First-principles data

Calculations on Se substituting for Cl in La2CN3Cl [Cmmm] (1 in 4) with r2SCAN yield a lattice parameter a of 9.548 angstrom, a cell length b of 13.51 angstrom, a cell length c of 3.970 angstrom, an average bond length at the dopant site (22 nearest neighbors) of 3.618 angstrom and a relative change in volume per atom of 0.189 %. With r2SCAN+D3(BJ), we obtain for ordered SnS1.2Se0.8 [P-3m1, #164] a lattice parameter a of 3.727 angstrom and a cell length c of 30.30 angstrom. With r2SCAN, we obtain for a Nb-on-Zr substitution (Nb_{Zr}) in Ba2ZrRhO6 (barium zirconium rhodium oxide) [Fm-3m, #225] (1 in 4) a lattice parameter a of 8.168 angstrom, an average bond length at the dopant site (6 nearest neighbors) of 2.003 angstrom and a relative change in volume per atom of -0.736 %. With HSE06, we obtain for LiTiIrSn intermetallic [F-43m, #216] a lattice parameter a of 6.248 angstrom, a calculated density of 9.961 g/cm³, an average nearest-neighbour interatomic distance of 2.705 angstrom and an average distance between Li and its 8 nearest neighbours of 2.705 angstrom. With r2SCAN, we obtain for a Cl-on-F substitution (Cl_{F}) (next to 1 V) in Cs2VF4 (cesium vanadium fluoride) [I4/mmm, #139] (1 in 20) (remark: not the ground state) a lattice parameter a of 4.289 angstrom, a cell length c of 15.09 angstrom, an average distance from the dopant atom to the nearest neighboring atom of 2.464 angstrom and a relative change in volume per atom of 3.701 %. Calculations on an As-on-Ge substitution (As_{Ge}) in PdGeSe4 [P-1, #2] (1 in 6) with rVV10 yield a lattice parameter a of 3.731 angstrom, a cell length b of 6.089 angstrom, a cell length c of 6.450 angstrom, an average bond length at the dopant site (6 nearest neighbors) of 2.667 angstrom and a relative change in volume per atom of -0.142 %. Calculations on Li substituting for Zn in Zn2Sn2P3Sb [C2] (12.5% Li) with r2SCAN yield a lattice parameter a of 13.02 angstrom, a cell length b of 5.795 angstrom, a cell length c of 5.807 angstrom, an average bond length at the dopant site (4 nearest neighbors) of 2.481 angstrom and a relative change in volume per atom of -0.001 %. With r2SCAN, we obtain for Sc2TaCo3 intermetallic [P4/mmm, #123] a lattice parameter a of 3.106 angstrom, a cell length c of 9.462 angstrom, a calculated density of 8.145 g/cm³, an average nearest-neighbour interatomic distance of 2.654 angstrom and an average distance between Ta and its 8 nearest neighbours of 2.611 angstrom. Calculations on Y2Ni4CuP3 (yttrium nickel copper phosphide) [P-4m2, #115] with r2SCAN yield a lattice parameter a of 3.909 angstrom and a cell length c of 9.229 angstrom. Calculations on Hf2VCN2 [P3m1] with r2SCAN yield a lattice parameter a of 3.171 angstrom and a cell length c of 7.530 angstrom. With r2SCAN, we obtain for a Fe-on-Sn substitution (Fe_{Sn}) in stannite copper cadmium tin selenide (1 in 4) a lattice parameter a of 5.809 angstrom, a cell length c of 11.41 angstrom, an average bond length at the dopant site (4 nearest neighbors) of 2.403 angstrom and a relative change in volume per atom of -2.037 %. With r2SCAN, we obtain for a Ge-on-C substitution (Ge_{C}) (site 1 of 8) in NbSi3C4 [Pm, #6] (1 in 16) a lattice parameter a of 5.592 angstrom, a cell length b of 3.135 angstrom, a cell length c of 10.64 angstrom, an average bond length at the dopant site (4 nearest neighbors) of 2.391 angstrom and a relative change in volume per atom of 3.104 %.